LaZnSi [I-4m2, no. 119] by r²SCAN+SOC (remark: doubtful: it includes the strain energy of another functional's geometry) → E_f -0.69 eV atom⁻¹